First-principles data

We ran LAK on r2SCAN geometries on an O atom (bonded to 1 In, 1 Ga and 1 Zn; 3.11 Å from the defect) at an O vacancy holding one H (charge +1; as H on metal; the missing O was bonded to 3 In and 1 Zn; nearest metals Zn at 1.8 Å, In at 2.2 Å, In at 2.3 Å, In at 2.5 Å and Zn at 3.0 Å) in InGaZnO4 (amorphous) (remark: such values missed their lab check; a learned potential made the glass) and found that its ¹⁷O quadrupolar coupling constant C_Q is 3.76 MHz.